Benchmark for Be3Al2Si6O18 beryl

Static dielectric constant. Calculations give 5.24 with r²SCAN+D4, 5.19 with HSE06+D3, 5.25 with HSE06 hybrid DFT, 5.41 with DFT-LDA, 5.72 with RPBE, 5.69 with revPBE, 5.52 with revPBE+D3, 5.52 with DFT (PBEsol), 5.24 with r²SCAN+rVV10, 5.68 with BLYP, 5.26 with r2SCAN meta-GGA, 5.62 with DFT (PBE), 5.54 with PBE+D3 and 5.26 with PBE0. Experiment gives 6.75 (beryl).

C33. Calculations give 285 GPa with DFT-LDA, 286 GPa with r²SCAN+D4, 264 GPa with DFT (PBE), 294 GPa with LAK, 290 GPa with HSE06 hybrid DFT, 290 GPa with r²SCAN+rVV10, 274 GPa with revTPSS, 289 GPa with r2SCAN meta-GGA, 266 GPa with vdW-DF-cx, 291 GPa with r²SCAN+D3, 270 GPa with AM05, 272 GPa with DFT (PBEsol), 284 GPa with B3LYP and 269 GPa with vdW-DF3-opt2. In the lab it is 265 GPa (beryl, single crystal, 298 K, sea-green natural crystal).

C44. Calculations give 59.1 GPa with RPBE, 64.1 GPa with MS2, 59.6 GPa with vdW-DF-cx, 59.3 GPa with rVV10, 60.2 GPa with DFT (PBEsol), 59.3 GPa with revPBE, 67.2 GPa with r²SCANh, 59.6 GPa with revPBE+D3, 60.1 GPa with DFT (PBE), 65.6 GPa with HSE06 hybrid DFT, 65.6 GPa with PBE0, 60.6 GPa with AM05, 65.6 GPa with B3LYP and 62 GPa with DFT-LDA. Experiment gives 67.7 GPa (beryl), 66.1 GPa (hexagonal, single crystal, 298 K), 66 GPa (beryl, single crystal, adiabatic) and 65.8 GPa (beryl, single crystal, 298 K).